According to PBEsol on r²SCAN+rVV10 geometries, anatase TiO2 with 2 Y for Ti and 2 interstitial H in 8 formula units (lowest arrangement found, stress-free, space group P1, the ideal anatase cell's axes a ≤ b) (remark: not checked against measurements; the anatase cell is partly reconstructed) has a mean Born effective charge of Ti along a of 6.53 e, a mean Born effective charge of Ti along b of 5.14 e, a mean Born effective charge of Ti along c of 5.58 e, a mean Born effective charge of Y along a of 3.98 e, a mean Born effective charge of Y along b of 4.18 e and a mean Born effective charge of Y along c of 3.86 e.